Q: What does ωB97X-D3(BJ) give for gaseous Co(MeCp)H⁺ (triplet, rearranged, cation of: hydrido(methylcyclopentadienyl)cobalt)?
A: The net atomic charge of cobalt in the Hirshfeld scheme is 0.49 e and the Hirshfeld spin population on the Co atom is 1.94.

Task: estimate the r²SCAN+rVV10 result for the reaction [C2H3O2]* + HfCl4 → Cl* + [C2H3O2]HfCl3 at a full inhibitor layer of acetic acid (bound by AcOH + OH* → C2H3O2* + H2O; 3.4 per nm²), less one molecule per cell, on amorphous SiO2 with 4.1 OH per nm² (1.45 nm² cell) (remark: not checked against measurements; one patch of a glass that a learned potential made; the slab has a lower form).
Answer: transition-state level, with the zero of energy at the separated reactants 0.18 eV, barrier height measured from the adsorbed state 1.45 eV, ΔE, separated reactants → adsorbed products -0.86 eV and E(separated products) − E(separated reactants) 0.06 eV

Task: estimate the rev-vdW-DF2 result for the N_Ti defect 3.8 Å beneath the Si/Ti-terminated (0001) surface of Ti5Si3 (N moves off-site on relaxation).
Answer: Δz of N from the topmost clean-surface atoms (positive outward) -4.48 Å, off-site displacement of N 1.35 Å, N–Si NN distance 1.80 Å, N–Ti NN distance 2.01 Å, N Bader charge -1.73 e and maximum relaxation distance of any host atom 0.41 Å

Q: What does HSE06 give for freestanding monolayer 2H-MoSe2 with CN at the Se site (remark: such values missed their lab check)?
A: The ε(+/0) − Ev is 0.90 eV, the Ec − ε(+/0) is 1.07 eV, the vacuum-aligned ε(+1/0) is -4.82 eV, the ε(0/-) − Ev is 1.64 eV, the Ec − ε(0/-) is 0.33 eV and the vacuum-aligned ε(0/-1) is -4.08 eV.

Q: What does HSE06 on r²SCAN geometries give for an In atom (bonded to 5 O; to 6 O without the defect; 2.56 Å from the defect) at an O vacancy (charge 0; the missing O was bonded to 3 In and 1 Zn; nearest metals Zn at 1.8 Å, In at 2.1 Å, In at 2.6 Å, In at 2.7 Å and Ga at 3.1 Å) in non-crystalline In–Ga–Zn oxide with [In]:[Ga]:[Zn] = 4:2:3 (remark: such values missed their lab check, which had only other elements; a learned potential made the glass)?
A: The ¹¹⁵In quadrupolar coupling constant C_Q is -214 MHz.

Task: estimate the RPBE//r²SCAN+rVV10 result for the removal of one surface atom as SiF(g) on Si(111) with one H on every top Si atom after H→F exchange of 5.2 per nm² (1.15 nm² slab cell) (remark: not checked against measurements; an upper bound).
Answer: ΔE_removal at the most favorable site found, with any ligands drawn from the surface 5.10 eV

Task: estimate the B3LYP-D4/C-PCM result for the first intermediate of aqueous Si-N bond cleavage by H2O, assisted by H2SO4, in Si(NH2)3-N(SiH3)2 (silicon nitride cluster model) (3 further explicit waters, etchant at 1 mol/L, its parts already together, associative path; at this point: adduct).
Answer: Si(central)–N(leaving) bond length 1.730 Å, length of the new Si-O bond 1.864 Å and new bond–leaving group bond angle 92 °

Q: What does HSE06 on r²SCAN geometries give for an In atom (bonded to 6 O at 2.07 to 2.55 Å) in non-crystalline In–Ga–Zn oxide with [In]:[Ga]:[Zn] = 3:1:2 (non-defective cell, melt-quench realization 1) (remark: such values missed their lab check, which had only other elements; a learned potential made the glass)?
A: The ¹¹⁵In quadrupolar coupling constant C_Q is -356 MHz.

Q: What does r²SCAN+rVV10 give for the reaction Si-N + H2O → Si-OH + H-N of one molecule with one Si-N bond in amorphous hydrogenated silicon-rich nitride (SiN:H) with 13 atomic percent hydrogen (simulation cell Si52N56H16) (at one 1.73 Å bond picked as typical, with the attacked Si bonded to 1 H, 2 N and 1 Si, and the leaving N to 3 Si at angles of 108° and 127° to the bond, at the transition state) (remark: the glass is a bond-switching model; the attacked bond doesn't fully break)?
A: The attacked-Si Bader charge is 1.89 e, the net Bader charge on the departing N is -2.20 e, the Bader charge on the O atom of the molecule is -1.42 e and the transferred-H Bader charge is 0.59 e.

Task: estimate the r2SCAN result for nitrogen in an interstitial position in cubic Ir (Fm-3m) (at 1 bar N2, assuming no compound formation) (remark: this method missed its lab check on heats of solution).
Answer: log10 of the nitrogen solubility (atoms per host atom) at 100 °C -44.7, log10 of the nitrogen solubility (atoms per host atom) at 400 °C -26.8 and log10 of the nitrogen solubility (atoms per host atom) at 800 °C -18.4

Q: What does ωB97X-D3(BJ) give for gaseous Co2(CO)8⁺ (doublet, rearranged, cation of: dicobalt octacarbonyl)?
A: The ZPVE is 1.824 eV.

Task: estimate the r²SCAN on r²SCAN+rVV10 geometries result for an F atom (in F5Mo; bonded to Mo; one of 3 alike) of reacted MoF6 (split into F5MoO (with O from the slab, on Ti) and F (on Ti)) on surface-hydroxylated anatase TiO2(001) (4.7 OH_t/nm²) (coverage 0.78 × 10¹⁴ cm⁻²) (remark: the real surface's full reconstruction is left out; other products may be lower; less sure, as electrons probably drifted into a level that the hole pulls down).
Answer: Bader charge of F with the core hole (hole charge included) 0.06 e and ΔN_Bader of the adsorbate (core-hole state minus ground state, overestimates charge transfer) 0.25